First-principles data

Crystal & Symmetry & Method & Result \\
\hline
SrAg2Se2 & C2/c & PBEsol & effective mass of electrons 0.16 m₀ \\
CdZn5SiO8 & #71 & MACE-MPA-0 (machine-learned potential) & average volume per atom 11.0 Å^3/atom \\